Mg2GeZnS4 in P4mm, +1.5% shear strain between [100] and [001] by r²SCAN -> calculated band gap 0.00 eV
RbCdSb in P4/nmm, tetragonal, +2.4% equibiaxial strain in (001) by LDA -> mean in-plane stress σ_∥ (positive = tensile) 1.166 GPa
CdCl2 in R-3m, rhombohedral, -1.5% strain applied along the [1-100] axis by LDA -> strain energy per atom 0.811 meV/atom, σ_uniaxial (tensile > 0) -0.752 GPa
ThRh2 in P63/mmc, hexagonal, at 3 GPa by r²SCAN -> calculated band gap 0.00 eV
BaCaLuAsO6 in P42/mmc by PBE+D3(BJ) (remark: doubtful: it includes the strain energy of another functional's geometry) -> E − E(F-43m ordering) -6.579 meV/atom
InGaN2 in P-4m2, +1% biaxial strain in the (001) plane, other dimensions held by PBE+D4 (remark: without LO-TO splitting) -> maximum zone-center phonon frequency (no LO-TO splitting) 593 1/cm
ordered Cd0.5Zn0.5S0.5Se0.5 in R3m, rhombohedral by PBEsol -> lowest q = 0 optical phonon frequency ν_opt (minus sign if imaginary) 44.63 1/cm
NbSTe in P-3m1, trigonal by PBE+D3(BJ) (remark: doubtful) -> mean density of states in a window of roughly ±0.4 eV centred on E_F 0.820 states/eV per atom